Calculated properties

monoclinic Sb$_{4}$GaVO$_{10}$ [Cm] | PBE (remark: doubtful) | hole effective mass (harmonic mean over directions) 3.096 mₑ
Tl2As2SnS6 [P-3], -1.2% biaxial strain in the (0001) plane | GLLB-SC | hole effective mass (harmonic mean over directions) 0.856 mₑ
monoclinic ordered Si$_{2.5}$Ge$_{0.5}$N$_{4}$ [Cc] | PBE+D3(BJ) | hole effective mass (harmonic mean over directions) 1.460 mₑ
hexagonal KMnCO$_{3}$F [P$\bar{6}$m2] | r2SCAN+rVV10 (remark: not the ground state) | hole effective mass (harmonic mean over directions) 2.127 mₑ | highest spin moment of any atom 4.620 μ_B
trigonal ordered AlSe$_{0.5}$S$_{0.5}$ [P3m1], P = 4.5 GPa | LDA | hole effective mass (harmonic mean over directions) 0.379 mₑ
monoclinic In$_{3}$Ga$_{2}$Al$_{3}$N$_{8}$ [Pm] | r2SCAN | hole effective mass (harmonic mean over directions) 0.532 mₑ
monoclinic ordered In$_{0.25}$Al$_{0.75}$N [Pm], (001)-plane biaxial strain: +4.5%, cell clamped out of plane | PBE | hole effective mass (harmonic mean over directions) 0.633 mₑ | strain energy per atom 55.21 meV per atom | ⟨σ$_{∥}$⟩ (tension positive) 15.26 GPa
In3GaTeSe3 [Pm], -2.25% biaxial strain in the (001) plane, other dimensions held | PBEsol+D3 | hole effective mass (harmonic mean over directions) 0.184 mₑ